According to B3LYP-D4/C-PCM, the transition state in the aqueous cleavage of the B-F bond of [BF3-F]⁻ by water (helped by HF) (3 further explicit waters, etchant at 1 mol/L, direct path with no adduct; at this point: B-O forms, B-F breaks and 3 H transfers) has a B-F distance (bond to the leaving group) of 2.306 Å, a magnitude of the imaginary frequency of 238 cm-1, a B-O distance (forming bond) of 2.406 Å and an angle between the forming bond and the bond to the leaving group of 178 degrees.